Computed values

DFT-r2SCAN gives La3AgGeS7 (P63) (at 600 K) an intragrain lattice thermal conductivity along a for a grain size of 100 nm of 0.73 W m-1 K-1, a κL along b in a single 100 nm grain of 0.73 W m-1 K-1 and an intragrain lattice thermal conductivity along c for a grain size of 100 nm of 1.4 W m-1 K-1.

DFT-r2SCAN gives tetragonal Ru-Al compound RuAl2 (I4/mmm, No. 139) (at T = 300 K) an intragrain lattice thermal conductivity along a for a grain size of 100 nm of 15 W m-1 K-1, a κL along b in a single 100 nm grain of 15 W m-1 K-1 and an intragrain lattice thermal conductivity along c for a grain size of 100 nm of 16 W m-1 K-1.

r²SCAN+U+rVV10 gives orthorhombic vanadium(III) oxybromide (Pmmn, No. 59) (at T = 300 K) an intragrain lattice thermal conductivity along a for a grain size of 100 nm of 10 W m-1 K-1, a κL along b in a single 100 nm grain of 10 W m-1 K-1 and an intragrain lattice thermal conductivity along c for a grain size of 100 nm of 0.59 W m-1 K-1.

DFT-r2SCAN gives RbSnIO6 (P6322) (at 300 K) an intragrain lattice thermal conductivity along a for a grain size of 100 nm of 4.8 W m-1 K-1, a κL along b in a single 100 nm grain of 4.8 W m-1 K-1 and an intragrain lattice thermal conductivity along c for a grain size of 100 nm of 0.88 W m-1 K-1.

DFT-r2SCAN gives Ca3PtO6 (R-3) (at 600 K) (remark: metallic, and in good metals electrons carry most of the heat; the lattice part leaves out scattering by electrons, so may be too high) an intragrain lattice thermal conductivity along a for a grain size of 100 nm of 2.6 W m-1 K-1, a κL along b in a single 100 nm grain of 2.6 W m-1 K-1 and an intragrain lattice thermal conductivity along c for a grain size of 100 nm of 2.3 W m-1 K-1.

DFT-r2SCAN predicts that Zn2TaN3 (Cmc21) (at 600 K) has an intragrain lattice thermal conductivity along a for a grain size of 100 nm of 6.0 W m-1 K-1, a κL along b in a single 100 nm grain of 6.1 W m-1 K-1 and an intragrain lattice thermal conductivity along c for a grain size of 100 nm of 7.3 W m-1 K-1.

r²SCAN+U gives Sc2CrVO6 (R3) (at 300 K) an intragrain lattice thermal conductivity along a for a grain size of 100 nm of 9.5 W m-1 K-1, a κL along b in a single 100 nm grain of 9.5 W m-1 K-1 and an intragrain lattice thermal conductivity along c for a grain size of 100 nm of 8.5 W m-1 K-1.

DFT-r2SCAN predicts that Ge(SeO3)2 (P21/c) (at 600 K) has an intragrain lattice thermal conductivity along a for a grain size of 100 nm of 5.0 W m-1 K-1, a κL along b in a single 100 nm grain of 2.4 W m-1 K-1 and an intragrain lattice thermal conductivity along c for a grain size of 100 nm of 3.8 W m-1 K-1.

DFT-r2SCAN gives monoclinic ordered FeSe1.5S0.5 (Pm, No. 6) (at T = 300 K) an intragrain lattice thermal conductivity along a for a grain size of 100 nm of 12 W m-1 K-1, a κL along b in a single 100 nm grain of 18 W m-1 K-1 and an intragrain lattice thermal conductivity along c for a grain size of 100 nm of 12 W m-1 K-1.

r²SCAN+U predicts that monoclinic LaNiTeO6 (C2, No. 5) (at T = 600 K) has an intragrain lattice thermal conductivity along a for a grain size of 100 nm of 2.8 W m-1 K-1, a κL along b in a single 100 nm grain of 2.8 W m-1 K-1 and an intragrain lattice thermal conductivity along c for a grain size of 100 nm of 2.5 W m-1 K-1.

DFT-r2SCAN predicts that trirutile magnesium antimonate (at T = 600 K) has an intragrain lattice thermal conductivity along a for a grain size of 100 nm of 7.8 W m-1 K-1, a κL along b in a single 100 nm grain of 7.8 W m-1 K-1 and an intragrain lattice thermal conductivity along c for a grain size of 100 nm of 8.1 W m-1 K-1.

r²SCAN+U predicts that orthorhombic cesium nickel palladium fluoride CsNiPdF5 (Imma, No. 74) (at T = 300 K) has an intragrain lattice thermal conductivity along a for a grain size of 100 nm of 0.60 W m-1 K-1, a κL along b in a single 100 nm grain of 1.3 W m-1 K-1 and an intragrain lattice thermal conductivity along c for a grain size of 100 nm of 1.2 W m-1 K-1.

r²SCAN+rVV10 gives Cu2WSe4 (I-42m) (at 600 K) an intragrain lattice thermal conductivity along a for a grain size of 100 nm of 2.2 W m-1 K-1, a κL along b in a single 100 nm grain of 2.2 W m-1 K-1 and an intragrain lattice thermal conductivity along c for a grain size of 100 nm of 0.41 W m-1 K-1.

r²SCAN+rVV10 predicts that rhombohedral bismuth scandium selenide BiScSe3 (R3m, No. 160) (at T = 300 K) has an intragrain lattice thermal conductivity along a for a grain size of 100 nm of 2.9 W m-1 K-1, a κL along b in a single 100 nm grain of 2.9 W m-1 K-1 and an intragrain lattice thermal conductivity along c for a grain size of 100 nm of 0.47 W m-1 K-1.

r²SCAN+rVV10 predicts that tetragonal Ba4BiAsO (I4mm, No. 107) (at T = 300 K) has an intragrain lattice thermal conductivity along a for a grain size of 100 nm of 0.75 W m-1 K-1, a κL along b in a single 100 nm grain of 0.75 W m-1 K-1 and an intragrain lattice thermal conductivity along c for a grain size of 100 nm of 0.46 W m-1 K-1.

r²SCAN+rVV10 gives orthorhombic Y2TeS2 (Immm, No. 71) (at T = 300 K) an intragrain lattice thermal conductivity along a for a grain size of 100 nm of 4.0 W m-1 K-1, a κL along b in a single 100 nm grain of 3.9 W m-1 K-1 and an intragrain lattice thermal conductivity along c for a grain size of 100 nm of 2.2 W m-1 K-1.

DFT-r2SCAN predicts that SrAl2Si2O8 (P-3c1) (at 300 K) has an intragrain lattice thermal conductivity along a for a grain size of 100 nm of 6.0 W m-1 K-1, a κL along b in a single 100 nm grain of 6.0 W m-1 K-1 and an intragrain lattice thermal conductivity along c for a grain size of 100 nm of 3.0 W m-1 K-1.

r²SCAN+rVV10 gives VSb3Se8 (R-3m) (at 300 K) (remark: metallic, and in good metals electrons carry most of the heat; the lattice part leaves out scattering by electrons, so may be too high) an intragrain lattice thermal conductivity along a for a grain size of 100 nm of 5.1 W m-1 K-1, a κL along b in a single 100 nm grain of 5.1 W m-1 K-1 and an intragrain lattice thermal conductivity along c for a grain size of 100 nm of 0.68 W m-1 K-1.

DFT-r2SCAN predicts that monoclinic calcium magnesium fluoride CaMgF4 (C2/c, No. 15) (at T = 600 K) has an intragrain lattice thermal conductivity along a for a grain size of 100 nm of 2.6 W m-1 K-1, a κL along b in a single 100 nm grain of 2.0 W m-1 K-1 and an intragrain lattice thermal conductivity along c for a grain size of 100 nm of 2.6 W m-1 K-1.

DFT-r2SCAN gives rhombohedral manganese aluminum chromium selenide Mn2AlCr3Se8 (R-3m, No. 166) (at T = 600 K) an intragrain lattice thermal conductivity along a for a grain size of 100 nm of 3.0 W m-1 K-1, a κL along b in a single 100 nm grain of 3.0 W m-1 K-1 and an intragrain lattice thermal conductivity along c for a grain size of 100 nm of 2.9 W m-1 K-1.

DFT-r2SCAN gives orthorhombic strontium manganese sulfide Sr2MnS3 (Pnma, No. 62) (at T = 300 K) an intragrain lattice thermal conductivity along a for a grain size of 100 nm of 1.5 W m-1 K-1, a κL along b in a single 100 nm grain of 2.4 W m-1 K-1 and an intragrain lattice thermal conductivity along c for a grain size of 100 nm of 1.0 W m-1 K-1.

DFT-r2SCAN gives orthorhombic strontium molybdenum nitride Sr3Mo2N6 (Imm2, No. 44) (at T = 300 K) an intragrain lattice thermal conductivity along a for a grain size of 100 nm of 6.6 W m-1 K-1, a κL along b in a single 100 nm grain of 2.7 W m-1 K-1 and an intragrain lattice thermal conductivity along c for a grain size of 100 nm of 3.6 W m-1 K-1.

DFT-r2SCAN gives trigonal potassium sodium thorium fluoride KNaThF6 (P-3, No. 147) (at T = 300 K) an intragrain lattice thermal conductivity along a for a grain size of 100 nm of 1.2 W m-1 K-1, a κL along b in a single 100 nm grain of 1.2 W m-1 K-1 and an intragrain lattice thermal conductivity along c for a grain size of 100 nm of 0.73 W m-1 K-1.

DFT-r2SCAN gives Ga4Al2O9 (P-3c1) (at 300 K) an intragrain lattice thermal conductivity along a for a grain size of 100 nm of 6.8 W m-1 K-1, a κL along b in a single 100 nm grain of 6.8 W m-1 K-1 and an intragrain lattice thermal conductivity along c for a grain size of 100 nm of 7.2 W m-1 K-1.